Crystal	Space group	Case	Theory	Remark	Result	measured
Ba₃NiO₄(0001) surface	R3̄, no. 148	-	the study of adsorption in HSE06 (starting from r²SCAN's structures)	-	HSE06 ΔE_ads(H) -1.09 eV	-
holmium tantalate	C2/c, no. 15	-	hybrid DFT (HSE06)	4f levels left out	theoretical minimum direct band gap 5.88 eV	-
ThAg8Al4	I4/mmm	-	DFT (r2SCAN)	-	magnetic moment 0.0 μ_B/atom	-
Li₃Pd₃Tl₂(0001) surface	R3m, no. 160	-	DFT (r2SCAN)	-	r²SCAN adsorption energy of O -0.44 eV; E_ads of CO (r2SCAN) -1.37 eV; ΔE(O*) − ΔE(CO*) computed with r2SCAN 0.926 eV	-
HfTaN₂	Pbcm, no. 57	-	DFT (r2SCAN)	-	bulk modulus B 312 GPa	-
scandium(III) sulfide	Fddd, no. 70	-	r²SCAN+rVV10	-	E_f -2.2 eV/atom	formation enthalpy -1171.5 kJ/mol (298 K)
Hf₃MnFe₈(112̄3) surface	R3m, no. 160	-	DFT (r2SCAN)	-	surface energy σ 2.6 J/m^2	-
CuCd₂AlTe₄	I4̄2m, no. 121	-	the RPA on formation and cohesion (on r²SCAN's orbitals)	-	formation energy E_f at the RPA level -0.52 eV/atom; E_coh (RPA) 2.69 eV/atom	-
PtBiSb	P213	(100) surface	DFT (PBEsol)	-	surface energy σ 0.8 J/m^2	-
AuGeTe	Pca21	-	DFT (r2SCAN)	-	E_f 0.0 eV/atom	-
Zn₈Te₇S(211) surface	F4̄3m, no. 216	-	DFT (r2SCAN)	may be polar	surface energy σ 0.6 J/m^2	-
AsTe(311) surface	Fm3̄m, no. 225	-	DFT (r2SCAN)	-	work function 4.4 eV	-
ScAlN₂(110) surface	Pmc2₁, no. 26	-	r²SCAN+rVV10	-	E_vac − E_CBM (semilocal DFT) 1.22 eV; depth of the valence band maximum below the vacuum level in semilocal DFT 4.61 eV	-
ZrNbB₂	Amm2, no. 38	-	DFT (r2SCAN)	-	E_f -0.8 eV/atom	-
Mg2RuGa	P63/mmc	(0001) surface, slab: large	DFT (r2SCAN)	-	r²SCAN adsorption energy of Cl -2.075 eV	-
SrRh₄Sb₂	P4₂/mnm, no. 136	-	DFT (r2SCAN)	-	magnetic moment 0.0 μ_B/atom	-
σ-Ta₂Al	-	-	DFT (r2SCAN)	-	bulk modulus B 185 GPa	-
GaAl₃N₄	Pm, no. 6	Cu on the Al site	the study of a defect (r²SCAN, along one configuration coordinate)	-	defect luminescence FWHM at room temperature 0.50 eV; defect electron-phonon coupling strength (Huang-Rhys S) 6.2	-
AgCd₂GaTe₄	I4̄, no. 82	-	r²SCAN+rVV10	-	E_f -0.4 eV/atom	-
Hf₅ZrN₄(100) surface	C2/m, no. 12	-	r²SCAN+rVV10	-	surface energy σ 2.0 J/m^2	-
Hf₃C₂O	C2/m, no. 12	Br interstitial	DFT (r2SCAN)	with one O atom pushed out of its site	ΔV_rel(Br_i) 27.3 Å^3	-
Ti₆Ga₂C	P3̄m1, no. 164	-	DFT (r2SCAN)	-	bulk modulus B 132 GPa	-
Ga₂Ti₅N₃	R3̄m, no. 166	Cu in dilute solid solution	DFT (r2SCAN)	-	Cu solution energy E_sol 0.42 eV; solution energy of Cu at the solubility limit 0.42 eV; V(cell with one Cu solute) − V(pristine cell) -0.9 Å^3; ΔH_sol(saturation) − ΔH_sol(elemental reference) 0.00 eV	-
PrCuS₂	P2₁/c, no. 14	-	r²SCAN+rVV10	-	minimum directional electron effective mass 0.37 m0; effective electron mass mn* in the direction of largest mass 1.21 m0; vertical energy gap from the conduction band edge to the next band up 1.37 eV; minimum CB to CB+1 separation ΔE_min around the CBM 0.85 eV; absolute CBM offset between spin channels 0.00 eV; effective hole mass mh* along the direction of smallest mass 0.35 m0	-